First-principles data

[r²SCAN] wurtzite ZnO with Be on 8.33% of the cation sites, (0001) film at -3% biaxial strain, one quasi-random Zn44Be4O48 cell, uniform polarization reversal through the layered hexagonal structure (remark: not checked against measurements): switching barrier = 343.7 meV per formula unit, energy of the reversed state relative to the start, with the dopants left in place = 0.1 meV per formula unit, spontaneous polarization (half the charge switched along c) = 100.4 μC/cm²